Relaxed structures from a DFT study of the reaction Sn-O + NH3 → Sn-NH2 + H-O of one molecule with one Sn-O bond in amorphous ZnSnO3

They can include metastable forms, forms that only their symmetry keeps from distorting, and reference structures, such as a clean host or a free molecule. Many lattices were held, and may come from another functional. Learned potentials proposed many of the starting structures, and made any amorphous part.

A cell of the film with the gas or its products, at a minimum along the reaction's path (3 H, 1 N, 63 O, 21 Sn and 21 Zn atoms), relaxed in r2SCAN+rVV10:
109
Lattice="10.8357 0.1535 0.0463 0.1577 10.8303 0.1235 0.0515 0.1211 10.7823" pbc="T T T"
Sn 0.923 4.326 0.157
O 1.071 6.288 0.157
Sn 9.063 2.801 0.318
Zn 6.13 5.109 0.267
O 5.169 0.919 0.434
O 1.337 8.878 0.402
O 4.439 9.024 0.502
O 9.147 6.695 0.706
O 7.34 10.279 0.7
Sn 3.846 2.436 0.765
Zn 3.78 7.271 0.979
Zn 7.771 8.176 1.003
O 2.702 4.149 1.108
O 7.711 4.229 1.129
O 9.591 9.095 1.09
O 0.08 2.931 1.34
Zn 1.878 10.583 1.418
Sn 10.947 7.632 1.537
O 5.078 5.976 1.823
Sn 5.551 10.03 1.78
Sn 9.159 10.903 1.795
O 8.202 1.867 1.9
Zn 8.85 5.395 2.219
O 2.625 1.616 2.313
O 4.82 3.206 2.434
O 2.601 6.796 2.442
Zn 6.778 3.126 2.538
O 6.516 8.383 2.504
O 10.839 0.545 2.737
O 10.666 5.938 2.701
Sn 3.56 4.855 2.785
O 3.078 9.895 2.882
Sn 0.809 2.313 3.139
O 5.306 0.229 3.344
O 0.396 8.448 3.274
O 7.489 5.509 3.572
Sn 5.897 6.748 3.568
O 8.583 10.305 3.63
O 1.942 4.037 3.689
Sn 2.365 8.23 3.869
Sn 3.425 0.697 4.015
O 10.2 3.622 4.103
O 4.356 8.021 4.347
Zn 6.993 0.507 4.384
O 7.011 2.459 4.416
O 4.652 5.255 4.44
Sn 0.464 5.192 4.532
Sn 10.392 10.169 4.574
O 1.65 1.429 4.754
Zn 8.79 2.745 5.028
Zn 5.511 3.592 5.131
O 1.927 6.606 5.097
O 1.487 9.729 5.133
O 4.19 2.134 5.337
Zn 8.068 5.885 5.41
O 6.687 7.373 5.361
O 9.888 6.437 5.526
O 9.735 1.023 5.552
Sn 5.336 8.797 5.921
O 3.863 10.239 5.945
Zn 2.346 2.671 6.12
O 9.449 9.241 6.104
O 6.533 10.389 6.132
O 1.128 4.174 6.271
O 6.814 4.625 6.331
H 1.54 7.544 6.258
Zn 2.882 5.535 6.47
Zn 4.696 0.927 6.915
O 1.177 8.128 6.992
O 8.738 2.967 7.05
Sn 2.04 10.141 7.057
Zn 5.741 6.02 7.204
Sn 10.039 7.707 7.211
Zn 7.832 9.585 7.306
O 4.307 4.671 7.381
O 2.658 1.161 7.476
O 4.989 7.729 7.529
Sn 9.671 1.189 7.566
Zn 10.518 4.141 7.71
H 0.872 5.972 7.795
Sn 7.045 3.489 8.033
O 8.141 7.818 8.023
O 5.885 1.892 8.051
O 9.78 5.852 8.052
N 1.829 6.036 8.127
O 0.367 10.505 8.105
O 10.799 2.469 8.552
H 1.887 5.128 8.621
O 8.428 10.9 8.607
O 2.81 9.302 8.711
O 7.019 5.204 9.007
O 5.573 10.183 8.957
Zn 1.716 1.855 9.062
O 10.593 8.177 9.208
Zn 3.874 4.851 9.271
Sn 1.85 7.661 9.418
Zn 5.379 8.155 9.425
O 2.126 3.74 9.477
Sn 6.652 0.709 9.649
Sn 8.568 6.457 9.571
O 7.729 2.452 9.718
O 3.739 6.835 9.914
Zn 3.834 10.469 9.899
Zn 10.528 10 10.005
O 9.929 4.51 10.175
O 5.022 3.765 10.36
O 6.816 7.251 10.452
O 2.608 1.059 10.592
O 9.899 0.941 10.77

A cell of the film with the gas or its products, at a minimum along the reaction's path (3 H, 1 N, 63 O, 21 Sn and 21 Zn atoms), relaxed in r2SCAN+rVV10:
109
Lattice="10.7481 0.1436 -0.1822 0.1465 10.5261 0.0499 -0.184 0.0464 11.1782" pbc="T T T"
O 6.686 1.913 0.141
O 6.75 7.48 0.072
O 1.862 6.453 0.537
Sn 4.891 8.223 0.616
O 0.314 1.115 0.728
Zn 6.458 5.579 0.744
O 4.685 6.26 0.788
O 9.512 3.939 0.992
O 9.45 7.118 0.955
Zn 8.084 8.614 1.093
O 5.983 9.884 1.124
Sn 3.216 5.037 1.193
O 3.538 1.1 1.465
O 1.656 3.658 1.485
Sn 0.508 7.609 1.487
O 9.183 10.279 1.532
Zn 5.555 1.698 1.721
O 4.437 3.467 1.941
O 1.382 9.368 1.868
O 7.185 4.958 2.328
Sn 10.636 0.478 2.459
O 4.11 8.43 2.505
Sn 8.483 3.389 2.601
O 7.014 7.723 2.719
Sn 2.732 2.495 2.753
Zn 3.024 10.085 2.972
O 6.838 2.336 3.119
O 1.193 6.662 3.13
O 3.617 5.471 3.184
O 9.766 2.061 3.312
O 1.614 1.029 3.433
Zn 5.193 4.178 3.622
Sn 5.844 9.044 3.617
O 9.585 7.213 3.837
Sn 7.731 6.192 3.888
O 9.144 4.683 4.04
Sn 3.029 7.165 4.004
O 4.57 0.091 4.076
O 10.535 9.838 4.069
O 7.49 10.031 4.293
O 3.658 2.96 4.461
Sn 0.156 5.587 4.704
O 2.51 8.979 4.723
Zn 7.289 1.453 4.789
O 0.975 3.767 4.92
O 6.445 4.93 4.875
O 4.885 7.65 4.902
Sn 9.04 8.888 4.891
Zn 10.579 2.318 5.2
Zn 4.195 1.463 5.496
O 2.026 6.208 5.527
O 7.715 7.483 5.504
Zn 2.68 4.085 5.837
Zn 1.044 9.734 5.755
O 8.848 1.419 5.909
Zn 4.123 9.389 5.901
O 5.923 2.254 6.092
O 1.219 0.988 6.193
H 6.797 8.655 6.352
O 10.256 5.91 6.469
O 10.176 8.97 6.544
H 6.722 10.31 6.514
O 4.308 4.95 6.661
N 6.224 9.44 6.695
Sn 6.27 4.17 6.755
Zn 4.817 6.839 6.771
Zn 8.521 6.412 7.011
O 3.806 0.365 7.156
Zn 1.789 7.003 7.236
O 6.604 6.165 7.424
O 3.433 8.164 7.367
O 10.6 2.818 7.556
O 3.025 2.907 7.603
O 8.068 3.838 7.572
H 6.17 9.372 7.717
Sn 8.734 1.938 7.829
Sn 1.554 1.614 8.044
Zn 5.059 1.715 7.979
Zn 0.024 4.543 8.05
O 1.923 5.29 8.342
O 6.928 1.208 8.613
O 5.519 3.557 8.638
Sn 9.995 8.827 8.594
O 9.691 0.284 8.66
Sn 3.764 4.591 8.724
O 8.498 7.483 8.713
O 0.887 7.66 8.751
Sn 3.656 9.542 8.832
O 1.835 10.364 9.03
O 4.602 6.402 9.134
Sn 6.538 6.957 9.311
O 5.576 8.993 9.342
O 4.286 0.839 9.744
Zn 7.051 3.263 9.941
O 10.501 4.967 9.89
Zn 1.241 6.209 9.919
O 1.487 2.321 9.985
O 9.046 2.369 9.999
Sn 6.15 0.238 10.315
O 7.258 5.2 10.274
O 7.955 9.689 10.415
O 3.438 4.059 10.637
O 10.606 9.159 10.627
Sn 9.289 0.414 10.73
O 3.18 8.89 10.723
Zn 3.251 2.097 10.872
Zn 9.01 5.639 11.007
Zn 1.596 10.018 11.045
Sn 0.043 3.101 11.14

A cell of the film with the gas or its products, at a minimum along the reaction's path (3 H, 1 N, 63 O, 21 Sn and 21 Zn atoms), relaxed in r2SCAN+rVV10:
109
Lattice="10.7481 0.1436 -0.1822 0.1465 10.5261 0.0499 -0.184 0.0464 11.1782" pbc="T T T"
O 6.722 7.509 0.049
O 6.662 1.889 0.096
O 1.873 6.445 0.552
Zn 6.458 5.597 0.723
O 4.67 6.236 0.743
Sn 4.88 8.209 0.661
O 0.259 1.115 0.767
O 9.475 3.954 0.975
O 9.396 7.121 0.955
O 5.942 9.92 1.029
Zn 8.033 8.645 1.109
Sn 3.222 5.001 1.194
O 3.479 1.049 1.426
O 1.645 3.644 1.488
Sn 0.47 7.564 1.484
O 9.11 10.292 1.504
Zn 5.559 1.605 1.686
O 4.41 3.408 1.923
O 1.288 9.337 1.883
O 7.156 4.979 2.315
Sn 10.538 0.445 2.494
O 4.061 8.399 2.513
Sn 8.452 3.416 2.592
Sn 2.707 2.44 2.736
O 6.889 7.731 2.677
Zn 2.94 10.056 2.889
O 6.793 2.361 3.107
O 1.123 6.559 3.104
O 3.637 5.459 3.176
O 9.742 2.102 3.288
O 1.543 1.006 3.421
Zn 5.237 4.093 3.588
Sn 5.762 9.001 3.709
Sn 7.716 6.246 3.857
O 9.121 4.731 4.003
Sn 2.947 7.114 3.977
O 9.534 7.311 3.981
O 4.568 10.562 4.109
O 10.273 9.974 4.19
O 7.353 10.088 4.232
O 3.631 2.926 4.443
O 2.245 8.915 4.572
Sn 0.092 5.619 4.731
Zn 7.303 1.468 4.788
O 6.428 4.941 4.845
O 0.934 3.788 4.969
O 4.728 7.76 4.998
Sn 8.822 9.001 5.146
Zn 10.612 2.308 5.175
Zn 4.277 1.44 5.445
O 1.983 6.201 5.527
O 7.504 7.483 5.457
Zn 2.672 4.077 5.804
Zn 3.643 9.417 5.79
Zn 0.883 9.741 5.754
O 8.881 1.475 5.901
O 5.948 2.287 6.064
O 1.304 0.945 6.202
O 10.212 5.927 6.499
O 4.278 4.933 6.646
O 10.253 8.864 6.59
H 6.507 9.49 6.557
Sn 6.274 4.198 6.725
Zn 4.762 6.855 6.802
N 7.454 9.61 6.919
O 4.18 0.142 7.022
Zn 8.456 6.425 6.958
Zn 1.693 6.966 7.245
O 3.326 8.15 7.331
O 6.566 6.172 7.423
H 7.404 10.499 7.442
O 10.629 2.834 7.538
O 8.093 3.891 7.536
O 3.099 2.78 7.629
H 7.534 8.895 7.647
Sn 8.772 2 7.826
Zn 5.055 1.739 7.932
Sn 1.528 1.605 8.071
Zn -0.037 4.559 8.063
O 1.907 5.211 8.314
O 9.724 0.292 8.639
O 6.96 1.261 8.583
O 5.542 3.581 8.614
Sn 10.04 8.807 8.627
Sn 3.765 4.567 8.7
O 8.49 7.49 8.686
O 0.902 7.598 8.829
Sn 3.734 9.505 8.768
O 1.905 10.33 8.968
O 4.558 6.411 9.089
O 5.657 8.978 9.168
Sn 6.503 6.974 9.293
O 4.299 0.829 9.659
Zn 7.032 3.267 9.947
O 10.503 4.948 9.905
Zn 1.292 6.12 9.935
O 1.456 2.258 10.013
O 9.045 2.385 9.979
Sn 6.152 0.212 10.241
O 7.24 5.217 10.252
O 7.97 9.689 10.356
O 3.411 4.035 10.613
O 10.611 9.173 10.631
Sn 9.284 0.425 10.716
O 3.239 8.899 10.686
Zn 3.257 2.064 10.839
Zn 8.996 5.644 10.98
Zn 1.621 9.963 11.004
Sn 0.029 3.088 11.173

A cell of the film with the gas or its products, at a minimum along the reaction's path (3 H, 1 N, 63 O, 21 Sn and 21 Zn atoms), relaxed in r2SCAN+rVV10:
109
Lattice="10.7481 0.1436 -0.1822 0.1465 10.5261 0.0499 -0.184 0.0464 11.1782" pbc="T T T"
O 6.553 1.813 0.053
O 6.603 7.545 0.057
Zn 1.814 10.07 0.149
O 4.532 6.238 0.641
Sn 4.746 8.235 0.589
O 1.753 6.481 0.706
O 0.049 1.271 0.837
Zn 6.333 5.653 0.809
O 9.361 7.231 0.766
O 5.826 9.957 0.9
O 9.43 4.109 0.981
Zn 7.997 8.687 0.986
O 2.911 0.798 1.146
Sn 3.122 4.972 1.189
O 8.937 10.384 1.403
O 1.592 3.615 1.521
Zn 5.667 1.415 1.76
O 4.328 3.067 1.85
Sn 0.263 7.366 1.929
O 1.003 9.219 1.954
O 7.098 4.982 2.332
Sn 10.373 0.464 2.428
O 4.1 8.325 2.5
Sn 8.451 3.468 2.575
Sn 2.611 2.27 2.654
O 6.971 7.793 2.73
Zn 2.881 9.916 2.777
O 6.827 2.356 3.126
O 3.819 5.356 3.097
O 1.316 6.252 3.163
O 9.741 2.171 3.26
O 1.467 0.849 3.423
Zn 5.238 3.903 3.524
O 4.619 0.235 3.58
O 9.765 7.361 3.688
Sn 5.812 9.047 3.737
Sn 7.693 6.237 3.854
O 9.115 4.787 4.006
Sn 3.1 6.972 4
O 10.149 10.128 4.191
O 3.543 2.817 4.37
O 2.385 8.863 4.43
O 7.332 9.959 4.658
Zn 7.271 1.413 4.825
O 6.335 4.982 4.788
Sn 0.156 5.592 4.767
O 0.932 3.779 4.908
O 4.801 7.781 5.024
Zn 4.331 1.322 5.248
Zn 10.467 2.452 5.16
Sn 9.078 8.897 5.268
Zn 1.105 10.077 5.35
O 7.88 7.313 5.517
O 2.065 6.198 5.564
Zn 2.634 3.881 5.814
Zn 3.613 9.292 5.82
O 8.79 1.698 5.919
O 5.855 2.357 5.995
O 1.18 1.203 6.14
O 10.249 6.036 6.466
O 0.238 8.715 6.473
O 4.157 4.914 6.627
Sn 6.115 4.284 6.662
O 4.171 0.135 6.852
Zn 4.551 6.832 6.905
Zn 8.438 6.175 7.113
Zn 1.445 7.097 7.181
N 8.603 9.364 7.316
O 7.965 4.154 7.447
O 6.414 6.284 7.383
O 3.194 8.154 7.361
O 10.527 3.169 7.466
H 8.098 10.247 7.45
H 7.934 8.662 7.63
O 2.912 2.833 7.671
Zn 5.029 1.742 7.801
Sn 8.681 2.292 7.81
Sn 1.252 1.711 8.058
Zn 0.092 4.806 8.159
Sn 10.631 9.431 8.25
O 9.977 0.831 8.459
O 6.94 1.289 8.48
O 1.903 5.46 8.464
O 5.44 3.582 8.565
O 1.803 10.28 8.566
Sn 3.629 4.531 8.714
Sn 3.672 9.57 8.709
O 0.328 7.437 8.785
O 4.39 6.389 9.086
O 8.338 7.054 9.051
O 5.58 8.959 9.11
Sn 6.293 6.874 9.323
H 8.691 7.899 9.387
O 4.234 0.835 9.524
O 1.329 2.205 10.024
O 8.892 2.526 9.98
Zn 6.819 3.268 10.018
O 10.508 5.026 9.951
Sn 6.121 0.19 10.105
Zn 1.227 6.44 10.066
O 7.986 9.718 10.201
O 7.021 5.157 10.34
O -0.011 9.487 10.518
Sn 9.229 0.544 10.608
O 3.351 3.981 10.636
O 3.097 8.93 10.599
Zn 3.203 2.03 10.784
Zn 8.878 5.718 10.805
Sn -0.042 3.183 11.187

A cell of the film after the reaction (3 H, 1 N, 63 O, 21 Sn and 21 Zn atoms), relaxed in r2SCAN+rVV10:
109
Lattice="10.7481 0.1436 -0.1822 0.1465 10.5261 0.0499 -0.184 0.0464 11.1782" pbc="T T T"
O 6.64 7.557 -0.006
O 6.497 1.851 0.054
Zn 1.827 10.095 0.153
O 9.474 7.295 0.495
Sn 4.757 8.218 0.536
O 4.574 6.225 0.603
O 1.79 6.437 0.633
O 10.744 1.461 0.707
Zn 6.379 5.676 0.793
Zn 8.079 8.653 0.904
O 5.758 9.969 0.873
O 9.497 4.128 1.02
O 2.867 0.84 1.142
Sn 3.162 4.963 1.177
O 8.898 10.395 1.417
O 1.592 3.639 1.502
Zn 5.597 1.456 1.763
O 4.274 3.097 1.821
Sn 0.293 7.301 1.834
O 1.003 9.189 1.932
O 7.239 5.077 2.294
Sn 10.345 0.396 2.445
O 4.108 8.329 2.458
Sn 8.491 3.501 2.612
Sn 2.558 2.302 2.686
O 7.028 7.869 2.692
Zn 2.861 9.919 2.744
O 6.786 2.467 3.098
O 3.895 5.377 3.077
O 1.446 6.303 3.101
O 9.779 6.946 3.278
O 1.42 0.841 3.419
O 9.6 2.038 3.357
O 4.606 0.281 3.48
Zn 5.27 3.963 3.504
Sn 5.801 9.083 3.647
Sn 7.825 6.321 3.819
Sn 3.152 6.986 3.991
O 10.143 9.792 4.075
O 9.072 4.646 4.195
O 3.583 2.815 4.354
O 2.414 8.877 4.424
Sn 0.201 5.521 4.635
O 1.014 3.709 4.706
O 6.363 5.117 4.746
O 7.167 10.105 4.71
Zn 7.272 1.56 4.775
O 4.834 7.843 5.003
Zn 10.518 2.415 5.133
Zn 4.391 1.311 5.197
Zn 1.07 9.985 5.319
O 8.139 7.487 5.425
O 2.07 6.187 5.524
Sn 8.89 9.37 5.545
Zn 2.662 3.912 5.756
Zn 3.639 9.321 5.807
O 8.802 1.318 5.936
O 5.874 2.416 5.956
O 1.174 1.125 6.114
O 10.361 5.991 6.373
Sn 6.126 4.354 6.598
O 4.168 4.96 6.586
O 0.121 8.829 6.58
O 4.175 0.175 6.834
Zn 8.511 6.182 6.944
Zn 4.54 6.882 6.91
Zn 1.31 7.111 7.109
O 10.502 3.128 7.276
O 7.989 4.092 7.295
O 6.462 6.35 7.29
O 3.129 8.176 7.334
O 2.866 2.888 7.616
N 8.518 9.413 7.587
Zn 5.032 1.773 7.77
Sn 8.658 2.241 7.752
H 8.042 8.56 7.872
H 7.916 10.191 7.887
Sn 1.247 1.706 8.018
Zn 0.119 4.73 8.095
O 1.898 5.509 8.401
Sn 10.63 9.483 8.355
O 10.001 0.896 8.485
O 6.917 1.306 8.473
O 5.444 3.616 8.506
O 1.804 10.297 8.6
Sn 3.633 4.572 8.67
Sn 3.67 9.575 8.689
O 0.184 7.433 8.833
O 8.452 6.87 8.855
O 4.465 6.412 9.028
H 9.318 7.332 9.037
O 5.584 8.983 9.084
Sn 6.394 6.885 9.258
O 4.208 0.862 9.496
O 10.513 4.979 9.881
O 1.315 2.22 9.986
O 8.862 2.568 9.961
Zn 6.798 3.27 9.98
Zn 1.219 6.402 10.01
Sn 6.07 0.216 10.129
O 7.95 9.798 10.227
O 7.033 5.16 10.307
O 3.338 4.006 10.582
O 3.09 8.925 10.574
O -0.026 9.572 10.567
Sn 9.184 0.612 10.651
Zn 3.19 2.059 10.776
Zn 8.886 5.664 10.784
Sn -0.021 3.187 11.181

A cell of the film after the gas was taken out (63 O, 21 Sn and 21 Zn atoms), relaxed in r2SCAN+rVV10:
105
Lattice="10.7481 0.1436 -0.1822 0.1465 10.5261 0.0499 -0.184 0.0464 11.1782" pbc="T T T"
O 6.779 1.876 0.061
O 6.759 7.52 0.06
O 1.882 6.463 0.54
Zn 6.461 5.573 0.702
O 0.323 1.163 0.781
O 4.699 6.272 0.775
Sn 4.964 8.245 0.764
O 9.516 3.987 0.984
O 9.418 7.148 0.972
O 6.066 9.948 0.976
Zn 8.067 8.678 1.091
Sn 3.248 5.028 1.185
O 3.582 1.053 1.44
O 1.69 3.66 1.494
Sn 0.497 7.599 1.477
O 9.177 10.309 1.518
Zn 5.653 1.591 1.642
O 4.468 3.443 1.919
O 1.38 9.354 1.88
O 7.179 4.979 2.307
Sn 10.637 0.483 2.476
Sn 8.489 3.403 2.58
O 4.134 8.411 2.603
Sn 2.783 2.454 2.715
O 6.915 7.788 2.739
Zn 3.018 10.057 2.944
O 6.851 2.332 3.099
O 1.114 6.585 3.118
O 3.624 5.468 3.182
O 9.8 2.104 3.291
O 1.632 1.022 3.433
Zn 5.233 4.124 3.605
Sn 7.704 6.219 3.86
O 9.522 7.252 3.948
O 9.124 4.71 4.015
Sn 2.937 7.115 4.007
Sn 5.814 8.924 3.96
O 10.386 9.913 4.111
O 4.608 10.508 4.21
O 3.672 2.933 4.443
O 7.356 10.107 4.483
O 2.235 8.906 4.631
Sn 0.112 5.571 4.73
Zn 7.326 1.518 4.833
O 6.439 4.956 4.859
O 0.964 3.763 4.979
Sn 8.912 8.941 4.954
O 4.68 7.686 5.088
Zn 10.642 2.298 5.2
O 7.47 7.598 5.439
Zn 4.3 1.446 5.461
O 1.967 6.192 5.547
Zn 2.695 4.043 5.834
Zn 0.847 9.716 5.824
O 8.929 1.447 5.89
Zn 3.606 9.435 5.858
O 5.961 2.326 6.058
O 1.294 0.905 6.245
O 10.172 5.926 6.469
O 10.025 8.979 6.607
O 4.29 4.928 6.662
Sn 6.295 4.214 6.76
Zn 8.457 6.538 6.941
Zn 4.743 6.85 6.89
O 4.141 0.188 7.055
Zn 1.716 6.98 7.262
O 6.6 6.173 7.41
O 3.311 8.178 7.398
O 10.641 2.845 7.535
O 3.07 2.807 7.617
O 8.087 3.832 7.597
Sn 8.791 1.942 7.814
Zn 5.142 1.708 7.919
Sn 1.531 1.604 8.101
Zn -0.059 4.577 8.063
O 1.913 5.258 8.343
O 7.014 1.188 8.528
O 5.543 3.554 8.623
O 9.85 0.332 8.669
Sn 3.763 4.551 8.707
O 8.497 7.432 8.732
Sn 9.908 8.847 8.681
O 0.771 7.628 8.752
Sn 3.807 9.536 8.805
O 1.986 10.361 9.043
O 4.592 6.4 9.07
O 5.746 8.992 9.099
Sn 6.524 7.007 9.286
O 4.382 0.837 9.676
Zn 7.098 3.285 9.905
O 10.51 4.986 9.902
Zn 1.259 6.212 9.917
O 1.504 2.312 10.022
O 9.097 2.399 9.986
Sn 6.255 0.196 10.184
O 7.253 5.229 10.248
O 8.103 9.678 10.306
O 3.471 4.041 10.629
Sn 9.358 0.469 10.744
O 3.348 8.887 10.72
O 10.663 9.171 10.662
Zn 3.311 2.057 10.836
Zn 9.002 5.679 10.98
Zn 1.695 9.905 11.004
Sn 0.068 3.134 11.169

A cell of the film with the gas or its products, at a minimum along the reaction's path (3 H, 1 N, 63 O, 21 Sn and 21 Zn atoms), relaxed in r2SCAN+rVV10:
109
Lattice="10.7481 0.1436 -0.1822 0.1465 10.5261 0.0499 -0.184 0.0464 11.1782" pbc="T T T"
O 6.567 7.496 -0.07
O 6.526 1.857 -0.002
O 1.591 6.49 0.461
O 10.745 1.426 0.641
Sn 4.791 8.233 0.551
Zn 6.195 5.495 0.657
O 4.481 6.283 0.684
O 5.88 9.928 0.812
O 9.318 3.975 0.89
Sn 3.004 5.108 1.13
Zn 7.84 8.691 1.059
O 3.439 1.125 1.19
O 9.165 7.143 1.178
O 1.523 3.683 1.348
Sn 0.245 7.721 1.411
O 8.987 10.305 1.537
Zn 5.549 1.314 1.679
O 4.363 3.625 1.825
O 1.112 9.424 1.95
O 7.095 5.035 2.225
O 3.926 8.487 2.332
Sn 10.453 0.521 2.477
Sn 2.763 2.509 2.478
Sn 8.449 3.511 2.602
Zn 2.843 10.198 2.579
O 6.703 7.926 2.67
O 6.831 2.312 3.007
O 0.8 6.871 3.148
O 3.16 5.557 3.172
O 1.463 1.271 3.294
O 9.679 2.187 3.431
O 4.636 0.401 3.508
Zn 5.373 3.773 3.516
Sn 7.631 6.382 3.675
O 9.175 5.032 3.776
Sn 2.711 7.4 3.841
Sn 5.443 9.074 3.777
O 3.581 2.871 4.28
O 10.52 10.15 4.269
O 9.233 7.597 4.35
O 2.558 9.297 4.364
Sn 10.685 6.088 4.617
O 6.529 4.761 4.691
Zn 7.034 1.406 4.759
O 4.536 7.588 4.814
O 7.022 9.868 4.847
Zn 0.444 2.18 4.958
Zn 2.877 4.545 5.069
O 0.927 4.08 5.155
Zn 3.729 1.131 5.266
H 5.893 6.962 5.346
Sn 9.088 9.415 5.391
O 1.842 6.512 5.481
N 6.898 7.154 5.452
H 7.009 8.147 5.605
Zn 1.384 9.716 5.786
O 5.755 2.337 5.918
O 8.568 0.905 5.951
O 1.754 1.068 6.042
H 7.224 6.665 6.326
O 4.246 4.961 6.482
Sn 6.265 4.176 6.607
O 10.198 5.989 6.62
O 10.684 8.941 6.599
Zn 4.099 6.881 6.709
O 4.656 10.552 6.812
O 8.117 8.891 7.131
Zn 6.573 10.064 7.067
O 10.591 2.648 7.208
Zn 0.605 4.297 7.16
O 2.96 8.287 7.19
O 8.11 3.616 7.337
Zn 1.288 7.214 7.255
O 6.99 5.872 7.532
Zn 4.908 1.824 7.713
Sn 8.759 1.778 7.753
O 3.083 2.764 7.793
Sn 1.492 1.592 8.011
Zn 8.907 5.376 7.988
O 1.885 5.315 8.213
O 6.865 1.037 8.315
Sn 3.819 9.541 8.435
O 5.533 3.588 8.506
Sn 9.608 8.705 8.496
Sn 3.726 4.578 8.599
O 9.78 0.201 8.669
O 1.957 10.297 8.676
O 4.571 6.448 8.756
O 5.773 8.965 8.795
O 0.617 7.636 9.011
Sn 6.497 6.938 9.17
O 8.582 7.104 9.216
O 4.262 0.792 9.458
O 10.176 4.902 9.746
O 8.88 2.309 9.846
Zn 0.972 5.935 9.824
O 1.265 2.243 9.923
Zn 6.95 3.266 9.95
Sn 6.106 0.228 10.088
Zn 1.466 9.082 10.143
O 7.061 5.157 10.278
O 3.332 8.787 10.331
O 7.932 9.688 10.278
O 3.27 4.11 10.51
Zn 3.146 2.08 10.61
Sn 9.271 0.387 10.727
O 10.457 9.122 10.706
Sn 10.59 3.265 10.876
Zn 8.811 5.79 11.011

A cell of the film with the gas or its products, at a minimum along the reaction's path (3 H, 1 N, 63 O, 21 Sn and 21 Zn atoms), relaxed in r2SCAN+rVV10:
109
Lattice="10.7481 0.1436 -0.1822 0.1465 10.5261 0.0499 -0.184 0.0464 11.1782" pbc="T T T"
O 6.57 7.436 -0.056
O 6.464 1.813 -0.004
O 1.681 6.501 0.388
Sn 4.747 8.161 0.512
Zn 6.199 5.455 0.599
O 10.688 1.437 0.706
O 5.859 9.86 0.776
O 9.368 4.004 0.872
O 4.52 6.234 0.936
O 9.231 7.135 0.965
Zn 7.864 8.63 1.02
O 3.336 1.044 1.181
Sn 2.991 5.054 1.158
O 1.475 3.67 1.418
Sn 0.301 7.658 1.413
O 8.922 10.288 1.469
Zn 5.453 1.305 1.643
O 4.305 3.509 1.805
O 1.018 9.373 2.074
O 7.102 5.059 2.187
O 3.918 8.45 2.342
Sn 10.341 0.47 2.488
Sn 2.697 2.419 2.493
Sn 8.424 3.528 2.514
Zn 2.786 10.099 2.621
O 6.81 7.927 2.682
O 6.767 2.395 2.919
O 1.06 6.646 2.979
O 1.362 1.204 3.32
O 3.34 5.429 3.297
O 9.521 2.135 3.442
O 4.549 0.335 3.464
Zn 5.275 3.854 3.48
Sn 7.592 6.333 3.71
Sn 5.542 9.088 3.71
O 9.119 4.924 3.821
O 9.47 7.541 3.807
Sn 2.878 7.315 3.909
O 3.531 2.725 4.296
O 10.245 10.189 4.314
Sn 10.739 6.023 4.438
O 2.512 9.205 4.477
Zn 7.334 1.617 4.57
O 6.382 4.884 4.691
O 7.093 10.015 4.679
O 4.797 7.565 4.763
Zn 0.34 2.166 4.917
O 0.933 4.031 5.055
Zn 2.884 4.43 5.082
Zn 3.497 0.922 5.195
Sn 8.858 9.054 5.176
O 1.775 6.534 5.451
N 7.754 7.3 5.545
Zn 1.078 9.676 5.658
O 5.884 2.345 5.935
O 1.545 0.996 6.02
H 8.488 6.729 6.006
O 8.431 1.074 6.055
H 6.965 7.241 6.191
O 10.117 5.921 6.438
O 4.114 4.894 6.52
O 10.365 8.855 6.521
Zn 6.502 0.322 6.59
Sn 6.169 4.232 6.605
Zn 4.532 6.838 6.583
O 4.494 0.093 6.712
Zn 0.625 4.317 7.043
Zn 1.453 7.211 7.238
O 10.538 2.742 7.255
O 6.296 6.188 7.297
O 3.232 8.023 7.256
O 7.856 9.295 7.329
O 7.996 3.85 7.501
Zn 4.711 1.89 7.698
Sn 8.726 1.933 7.814
O 2.903 2.747 7.811
H 7.058 8.974 7.835
Sn 1.353 1.492 8.004
Zn 9.059 5.39 8.016
O 1.804 5.337 8.179
O 6.837 1.239 8.432
Sn 3.881 9.503 8.356
O 5.404 3.601 8.489
Sn 9.53 8.782 8.459
O 1.967 10.159 8.476
O 9.837 0.272 8.624
Sn 3.613 4.592 8.635
O 5.783 8.901 8.842
O 8.461 7.069 8.914
O 0.539 7.648 8.882
Sn 6.373 6.832 9.194
O 4.445 6.303 9.282
O 4.243 0.754 9.411
O 10.211 4.901 9.735
Zn 0.968 5.988 9.8
O 8.901 2.331 9.885
Zn 6.828 3.181 9.873
O 1.19 2.037 9.954
Zn 1.477 9.037 10.031
Sn 6.101 0.179 10.06
O 7.079 5.088 10.211
O 7.989 9.673 10.181
O 3.33 8.823 10.305
O 3.09 4.034 10.527
Zn 3.093 1.99 10.593
Sn 9.312 0.379 10.701
O 10.529 9.137 10.692
Zn 8.8 5.72 10.957
Sn -0.128 3.103 11.059
